Computed values

α-cristobalite SiO2(101) surface with 4.9 single silanol groups per nm², band of the Si-O stretch of OH bonded to Si (mixed with the motion of the slab's own bonds; the lower in wavenumber of 2 such; one mode per cell) at the reacting site after the step O-SiMe3* + AlMe2(OiPr) → O-AlMe(OiPr)* + SiMe4 (earlier: SiMe3(NMe2) binds at O-H and loses NMe2 as HNMe2), cell covering 1.6 square nanometres
functional: rev-vdW-DF2
remark: such values missed their lab check in r2SCAN+rVV10; the product may have lower forms
harmonic frequency: 888 1/cm